DFT results

According to HSE06 hybrid DFT, diffusion of interstitial Si in aluminum nitride (AlN) (path: the lowest for long-range travel within one plane, charge 0) (remark: a rival form or path lies close; not checked against measurements) has a ΔP_min, lowest principal value of the transition-state elastic dipole tensor less the orientational average of the ground-state one (P > 0 for expansion) of -13.1 eV, an intermediate principal component of the activation elastic dipole, saddle point minus orientation-averaged ground state (positive if it expands the crystal) of 1.3 eV and a highest principal value of the activation elastic dipole tensor (saddle point minus orientation-averaged ground state, positive for expansion) of 4.0 eV.
At the HSE06 hybrid DFT level, diffusion of interstitial As in baddeleyite-type HfO2 (path: the lowest for long-range travel within one plane, charge -1) (remark: not checked against measurements) shows a ΔP_min, lowest principal value of the transition-state elastic dipole tensor less the orientational average of the ground-state one (P > 0 for expansion) of 3.3 eV, an intermediate principal component of the activation elastic dipole, saddle point minus orientation-averaged ground state (positive if it expands the crystal) of 14.9 eV and a highest principal value of the activation elastic dipole tensor (saddle point minus orientation-averaged ground state, positive for expansion) of 34.8 eV.
At the DFT (PBEsol) level, In migration by the interstitial mechanism in 3C-SiC [F-43m] (path: the lowest for long-range travel, charge +3) (remark: not checked against measurements) shows a ΔP_min, lowest principal value of the transition-state elastic dipole tensor less the orientational average of the ground-state one (P > 0 for expansion) of -7.4 eV, an intermediate principal component of the activation elastic dipole, saddle point minus orientation-averaged ground state (positive if it expands the crystal) of -4.7 eV and a highest principal value of the activation elastic dipole tensor (saddle point minus orientation-averaged ground state, positive for expansion) of 21.7 eV.
At the DFT (PBEsol) level, Be migration by the interstitial mechanism in wurtzite GaN [P63mc] (path: the lowest for long-range travel within one plane, charge +2) (remark: a rival form or path lies close; not checked against measurements) shows a ΔP_min, lowest principal value of the transition-state elastic dipole tensor less the orientational average of the ground-state one (P > 0 for expansion) of -1.3 eV, an intermediate principal component of the activation elastic dipole, saddle point minus orientation-averaged ground state (positive if it expands the crystal) of -1.1 eV and a highest principal value of the activation elastic dipole tensor (saddle point minus orientation-averaged ground state, positive for expansion) of 0.9 eV.
At the r2SCAN meta-GGA level, V_Ti-mediated Ru_Ti diffusion in α-Ti (path: the lowest for long-range travel) (remark: a rival form or path lies close; the same calculation in PBEsol missed its lab check) shows a ΔP_min, lowest principal value of the transition-state elastic dipole tensor less the orientational average of the ground-state one (P > 0 for expansion) of -3.6 eV, an intermediate principal component of the activation elastic dipole, saddle point minus orientation-averaged ground state (positive if it expands the crystal) of 0.4 eV and a highest principal value of the activation elastic dipole tensor (saddle point minus orientation-averaged ground state, positive for expansion) of 3.0 eV.
At the DD-r2SCAN level, diffusion of interstitial Co in zinc oxide (ZnO) (path: the lowest for long-range travel within one plane, charge +2) (remark: a rival form or path lies close; the supercell may bias an open shell's anisotropy; not checked against measurements) shows a ΔP_min, lowest principal value of the transition-state elastic dipole tensor less the orientational average of the ground-state one (P > 0 for expansion) of 4.3 eV, an intermediate principal component of the activation elastic dipole, saddle point minus orientation-averaged ground state (positive if it expands the crystal) of 6.6 eV and a highest principal value of the activation elastic dipole tensor (saddle point minus orientation-averaged ground state, positive for expansion) of 10.6 eV.
At the DFT (PBEsol) level, diffusion of interstitial Sb in β-Ga2O3 (path: the lowest for long-range travel along one line, charge +3) (remark: a rival form or path lies close; not checked against measurements) shows a ΔP_min, lowest principal value of the transition-state elastic dipole tensor less the orientational average of the ground-state one (P > 0 for expansion) of -2.5 eV, an intermediate principal component of the activation elastic dipole, saddle point minus orientation-averaged ground state (positive if it expands the crystal) of 9.2 eV and a highest principal value of the activation elastic dipole tensor (saddle point minus orientation-averaged ground state, positive for expansion) of 17.3 eV.
According to DFT (PBEsol), Sn migration by the vacancy mechanism in Ta [Im-3m] (path: the lowest for long-range travel, on Ta's site, paired with a vacancy of Ta) (remark: a rival form or path lies close; this method missed its lab check) has a ΔP_min, lowest principal value of the transition-state elastic dipole tensor less the orientational average of the ground-state one (P > 0 for expansion) of -4.2 eV, an intermediate principal component of the activation elastic dipole, saddle point minus orientation-averaged ground state (positive if it expands the crystal) of 2.7 eV and a highest principal value of the activation elastic dipole tensor (saddle point minus orientation-averaged ground state, positive for expansion) of 2.8 eV.
According to HSE06 hybrid DFT, diffusion of interstitial H in gallium arsenide (GaAs) (path: the lowest for long-range travel, charge -1) (remark: the same calculation in r2SCAN missed its lab check) has a ΔP_min, lowest principal value of the transition-state elastic dipole tensor less the orientational average of the ground-state one (P > 0 for expansion) of -6.2 eV, an intermediate principal component of the activation elastic dipole, saddle point minus orientation-averaged ground state (positive if it expands the crystal) of -4.7 eV and a highest principal value of the activation elastic dipole tensor (saddle point minus orientation-averaged ground state, positive for expansion) of 10.7 eV.
According to HSE06 hybrid DFT, C migration by the interstitial mechanism in BN [F-43m] (path: the lowest for long-range travel, charge +2) (remark: not checked against measurements) has a ΔP_min, lowest principal value of the transition-state elastic dipole tensor less the orientational average of the ground-state one (P > 0 for expansion) of -12.0 eV, an intermediate principal component of the activation elastic dipole, saddle point minus orientation-averaged ground state (positive if it expands the crystal) of -3.8 eV and a highest principal value of the activation elastic dipole tensor (saddle point minus orientation-averaged ground state, positive for expansion) of 18.9 eV.
At the DFT (PBEsol) level, N migration by the interstitial mechanism in α-Al2O3 [R-3c] (path: the lowest for long-range travel, charge +3) (remark: depends on the cell's size; not checked against measurements) shows a ΔP_min, lowest principal value of the transition-state elastic dipole tensor less the orientational average of the ground-state one (P > 0 for expansion) of -5.2 eV, an intermediate principal component of the activation elastic dipole, saddle point minus orientation-averaged ground state (positive if it expands the crystal) of 9.5 eV and a highest principal value of the activation elastic dipole tensor (saddle point minus orientation-averaged ground state, positive for expansion) of 20.1 eV.
At the HSE06 hybrid DFT level, Pd migration by the interstitial mechanism in HfZrO4 [Pc] (an ordered alloy, path: the lowest for long-range travel along one line, charge +2) (remark: a rival form or path lies close; not checked against measurements) shows a ΔP_min, lowest principal value of the transition-state elastic dipole tensor less the orientational average of the ground-state one (P > 0 for expansion) of -10.4 eV, an intermediate principal component of the activation elastic dipole, saddle point minus orientation-averaged ground state (positive if it expands the crystal) of 5.8 eV and a highest principal value of the activation elastic dipole tensor (saddle point minus orientation-averaged ground state, positive for expansion) of 26.6 eV.
According to HSE06 hybrid DFT, diffusion of interstitial F in rutile GeO2 (path: the lowest for long-range travel along one line, charge -1) (remark: a rival form or path lies close; not checked against measurements) has a ΔP_min, lowest principal value of the transition-state elastic dipole tensor less the orientational average of the ground-state one (P > 0 for expansion) of -2.2 eV, an intermediate principal component of the activation elastic dipole, saddle point minus orientation-averaged ground state (positive if it expands the crystal) of 2.5 eV and a highest principal value of the activation elastic dipole tensor (saddle point minus orientation-averaged ground state, positive for expansion) of 7.4 eV.
According to r2SCAN meta-GGA, N migration by the interstitial mechanism in zinc-blende SiGe [F-43m] (an ordered alloy, path: the lowest for long-range travel, charge -1) (remark: not checked against measurements) has a ΔP_min, lowest principal value of the transition-state elastic dipole tensor less the orientational average of the ground-state one (P > 0 for expansion) of -13.7 eV, an intermediate principal component of the activation elastic dipole, saddle point minus orientation-averaged ground state (positive if it expands the crystal) of 0.5 eV and a highest principal value of the activation elastic dipole tensor (saddle point minus orientation-averaged ground state, positive for expansion) of 11.9 eV.
At the DFT (PBEsol) level, V_Ti-mediated Pd_Ti diffusion in titanium nitride (TiN) (path: the lowest for long-range travel) (remark: a rival form or path lies close; not checked against measurements) shows a ΔP_min, lowest principal value of the transition-state elastic dipole tensor less the orientational average of the ground-state one (P > 0 for expansion) of 0.0 eV, an intermediate principal component of the activation elastic dipole, saddle point minus orientation-averaged ground state (positive if it expands the crystal) of 9.4 eV and a highest principal value of the activation elastic dipole tensor (saddle point minus orientation-averaged ground state, positive for expansion) of 19.3 eV.
According to r2SCAN meta-GGA, diffusion of interstitial Ni in A-La2O3 (path: the lowest for long-range travel within one plane, charge 0) (remark: not checked against measurements) has a ΔP_min, lowest principal value of the transition-state elastic dipole tensor less the orientational average of the ground-state one (P > 0 for expansion) of -9.0 eV, an intermediate principal component of the activation elastic dipole, saddle point minus orientation-averaged ground state (positive if it expands the crystal) of -7.1 eV and a highest principal value of the activation elastic dipole tensor (saddle point minus orientation-averaged ground state, positive for expansion) of 1.2 eV.
At the r2SCAN meta-GGA level, diffusion of interstitial Cu in cubic Sc2O3 [Ia-3, #206] (path: the lowest for long-range travel, charge +1) (remark: a rival form or path lies close; not checked against measurements) shows a ΔP_min, lowest principal value of the transition-state elastic dipole tensor less the orientational average of the ground-state one (P > 0 for expansion) of -4.7 eV, an intermediate principal component of the activation elastic dipole, saddle point minus orientation-averaged ground state (positive if it expands the crystal) of 3.0 eV and a highest principal value of the activation elastic dipole tensor (saddle point minus orientation-averaged ground state, positive for expansion) of 4.5 eV.
At the r2SCAN meta-GGA level, Ti migration by the interstitial mechanism in HfSiO4 [I41/amd] (path: the lowest for long-range travel along one line, charge +2) (remark: the supercell may bias an open shell's anisotropy; not checked against measurements) shows a ΔP_min, lowest principal value of the transition-state elastic dipole tensor less the orientational average of the ground-state one (P > 0 for expansion) of -5.5 eV, an intermediate principal component of the activation elastic dipole, saddle point minus orientation-averaged ground state (positive if it expands the crystal) of 0.8 eV and a highest principal value of the activation elastic dipole tensor (saddle point minus orientation-averaged ground state, positive for expansion) of 5.9 eV.
According to r2SCAN meta-GGA, H migration by the interstitial mechanism in zinc-blende GaSb [F-43m] (path: the lowest for long-range travel, charge +1) (remark: a rival form or path lies close; not checked against measurements) has a ΔP_min, lowest principal value of the transition-state elastic dipole tensor less the orientational average of the ground-state one (P > 0 for expansion) of -3.1 eV, an intermediate principal component of the activation elastic dipole, saddle point minus orientation-averaged ground state (positive if it expands the crystal) of -1.5 eV and a highest principal value of the activation elastic dipole tensor (saddle point minus orientation-averaged ground state, positive for expansion) of -0.5 eV.
At the DFT (PBEsol) level, diffusion of interstitial O in sphalerite (ZnS) (path: the lowest for long-range travel, charge -2) (remark: not checked against measurements) shows a ΔP_min, lowest principal value of the transition-state elastic dipole tensor less the orientational average of the ground-state one (P > 0 for expansion) of -10.0 eV, an intermediate principal component of the activation elastic dipole, saddle point minus orientation-averaged ground state (positive if it expands the crystal) of -7.3 eV and a highest principal value of the activation elastic dipole tensor (saddle point minus orientation-averaged ground state, positive for expansion) of 4.3 eV.
According to r2SCAN meta-GGA, diffusion of interstitial Mg in indium phosphide (InP) (path: the lowest for long-range travel, charge +2) (remark: this method missed its lab check) has a ΔP_min, lowest principal value of the transition-state elastic dipole tensor less the orientational average of the ground-state one (P > 0 for expansion) of -1.2 eV, an intermediate principal component of the activation elastic dipole, saddle point minus orientation-averaged ground state (positive if it expands the crystal) of 1.8 eV and a highest principal value of the activation elastic dipole tensor (saddle point minus orientation-averaged ground state, positive for expansion) of 1.8 eV.
At the r2SCAN meta-GGA level, diffusion of interstitial P in Ge (path: the lowest for long-range travel, charge +1) (remark: a rival form or path lies close; this method missed its lab check) shows a ΔP_min, lowest principal value of the transition-state elastic dipole tensor less the orientational average of the ground-state one (P > 0 for expansion) of -9.4 eV, an intermediate principal component of the activation elastic dipole, saddle point minus orientation-averaged ground state (positive if it expands the crystal) of 0.1 eV and a highest principal value of the activation elastic dipole tensor (saddle point minus orientation-averaged ground state, positive for expansion) of 5.6 eV.
At the RPBE level, V_Co-mediated Nb_Co diffusion in hcp Co [P6_3/mmc, #194] (path: the lowest for long-range travel) (remark: a rival form or path lies close; this method missed its lab check) shows a ΔP_min, lowest principal value of the transition-state elastic dipole tensor less the orientational average of the ground-state one (P > 0 for expansion) of -1.6 eV, an intermediate principal component of the activation elastic dipole, saddle point minus orientation-averaged ground state (positive if it expands the crystal) of 4.9 eV and a highest principal value of the activation elastic dipole tensor (saddle point minus orientation-averaged ground state, positive for expansion) of 7.0 eV.
At the DFT (PBEsol) level, diffusion of interstitial Cr in β-Si3N4 (path: the lowest for long-range travel along one line, charge +1) (remark: the supercell may bias an open shell's anisotropy; not checked against measurements) shows a ΔP_min, lowest principal value of the transition-state elastic dipole tensor less the orientational average of the ground-state one (P > 0 for expansion) of -0.8 eV, an intermediate principal component of the activation elastic dipole, saddle point minus orientation-averaged ground state (positive if it expands the crystal) of 0.6 eV and a highest principal value of the activation elastic dipole tensor (saddle point minus orientation-averaged ground state, positive for expansion) of 0.6 eV.